Calculated properties

the Si adatom on Pd-terminated Fe2P-type Pd2Si(11-20), ideal cut, lowest-energy termination by r2SCAN meta-GGA (remark: not checked against measurements; a lower path may exist; no saddle was resolved above the path's highest minimum; the saddle point is unconfirmed; this ideal face wouldn't be stable in equilibrium; the crystal distorts easily, so it may depend on the cell) → magnitude of the imaginary mode frequency at the saddle point for the hop along [001] 0.3 THz